DFT results

fluorine-functionalized amorphous HfO2 at a coverage of 6.7 F/nm², reaction C4H9S* → C4H8 + S* + H* at a full inhibitor layer of butanethiol (bound by BuSH + F* → C4H9S* + HF; 4.2 per nm²), surface cell area 1.19 nm² | r2SCAN+rVV10 (remark: one patch of a glass that a learned potential made; the slab has a lower form) | Bader charge of the reacting O atom at the transition state: -1.31 e | Bader charge of the reacting S atom at the transition state: -0.98 e | Bader charge of the reacting H atom at the transition state: 0.47 e
clean Mo(110), reaction [C5H7O2]* + MoF6 → F* + [C5H7O2]MoF5* at a full inhibitor layer of acetylacetone (enol) (bound by Hacac → C5H7O2* + ½ H2; 3.3 per nm²), surface cell area 1.54 nm² | r2SCAN+rVV10 | Bader charge of the reacting O atom at the transition state: -1.22 e | Bader charge of the reacting F atom at the transition state: -0.74 e
methylated amorphous SiO2 (a model of SiOCH), with 2.8 Si-CH3 and 1.4 OH per nm², carrying the product of Mo(CO)6 → Mo(CO)5* + CO, reaction Mo(CO)5* + H2 → Mo(CO)5(H2) (which leaves the surface), surface cell area 1.45 nm² | r2SCAN+rVV10 (remark: one patch of a glass that a learned potential made; the slab may have a lower form) | Bader charge of the reacting O atom at the transition state: -1.68 e | Bader charge of the reacting Mo atom at the transition state: 1.41 e
amorphous MoO3 with 4.1 × 10¹⁴ OH/cm² (model of Mo native oxide), reaction MoCl5 → MoCl4* + Cl* at a full inhibitor layer of bis(dimethylamino)dimethylsilane (bound by SiMe2(NMe2)2 + H* → SiC4H12N* + C2H7N; 2.0 per nm²), less one molecule per cell,, surface cell area 1.46 nm² | r2SCAN+rVV10 (remark: one patch of a glass that a learned potential made; the reference layer relaxed to a lower form) | Bader charge of the reacting O atom at the transition state: -1.01 e | Bader charge of the reacting Cl atom at the transition state: -0.60 e
wz-CoO(0001) with 5.7 bridging OH nm⁻², as a model of the native oxide on cobalt, reaction O-[C6H11]* + Hf(NMe2)4 → O-Hf(NMe2)3* + [C6H11]NMe2* (Hf(NMe2)4 = tetrakis(dimethylamido)hafnium) at a full inhibitor layer of 3-hexyne (bound by hexyne + H* → C6H11*; 2.8 per nm²), less one molecule per cell,, surface cell area 1.40 nm² | r2SCAN+rVV10 (remark: an unconfirmed saddle) | Bader charge of the reacting O atom at the transition state: -1.17 e | Bader charge of the reacting C atom at the transition state: 0.40 e | Bader charge of the reacting Hf atom at the transition state: 2.47 e | Bader charge of the reacting N atom at the transition state: -1.08 e
amorphous Ta2O5 (4.7 OH/nm²) after O-H* + RuCpEt(CO)2 → O-Ru(C5H5)(CO)2* + C2H6, reaction Ru(C5H5)(CO)2* + H2 → RuH(C5H5)(CO)2* + H* (with that H on an atom that held the fragment, and then RuC7H6O2 leaves to the gas), surface cell area 1.27 nm² | r2SCAN+rVV10 (remark: one patch of a glass that a learned potential made; the slab has a lower form) | Bader charge of the reacting O atom at the transition state: -1.24 e | Bader charge of the reacting Ru atom at the transition state: 0.92 e